{"compound": "α-cristobalite SiO₂(101) slab with 4.9 single Si–OH groups per square nanometer of surface", "system": "reaction O-H* + SiH3Me → O-SiH2Me* + H2 (first ligand exchange), A_cell = 1.63 nm²", "method": "r2SCAN+rVV10", "ZPVE correction to ΔE‡ referenced to the adsorbed reactants [eV]": -0.07, "zero-point energy of the transition state relative to that of the isolated reactants [eV]": -0.05, "ZPE correction to E_ads (before reaction) [eV]": 0.02, "ΔE_ZPE of reaction, separated products minus separated reactants [eV]": -0.16}
{"compound": "Ge(110), with one H on each top Ge atom", "system": "etch step (*Ge)(*GeH)Ge(OH)2 + H2O(g) + NH3(g) → (*Ge)Ge(OH)3 + *GeH2 + NH3(g) (H2O breaking the Ge-Ge chain bond, with NH3 as the proton's relay; once the site has reacted with 1 H2O), 1.36 nm² cell", "method": "r2SCAN+rVV10", "barrier ZPE correction (referenced to the adsorbed initial state) [eV]": -0.15, "ZPE(TS) − ZPE(separated reactants) [eV]": 0.03, "ZPE correction to the coadsorption energy of both molecules before reaction [eV]": 0.18, "zero-point vibrational energy (ZPVE) correction to the reaction energy, with reactants and products at infinite separation [eV]": 0.01}